{"formula": "La2Mg3Cu2", "sg": "#12", "xc": "r²SCAN", "elastic constant (C11) [GPa]": 64.8, "elastic constant (C12) [GPa]": 46.6, "elastic constant (C13) [GPa]": 29.2, "elastic constant (C22) [GPa]": 76.8, "elastic constant (C23) [GPa]": 29.2, "elastic constant (C33) [GPa]": 87.6}
{"formula": "MgInGa", "sg": "#189", "xc": "r²SCAN", "plasma frequency [eV]": 5.78, "rms Fermi velocity [×10⁵ m/s]": 9.01, "resistivity times mean free path [×10⁻¹⁶ Ω m²]": 14.1, "lowest plasma frequency [eV]": 4.74, "highest plasma frequency [eV]": 7.44, "resistivity times mean free path along best axis [×10⁻¹⁶ Ω m²]": 9.18}